First-principles data

Crystal & Space group & Method & Result & observed \\
\hline
C15 Ir$_2$La & - & isotropic Eliashberg theory in PBEsol & isotropic Eliashberg T$_c$ 0.0 K & superconducting temperature 0.48 K \\
KTe$_3$Zr$_2$ & P$\bar{6}$m2 & r2SCAN+rVV10 & V/N 28.5 Å^3/atom & - \\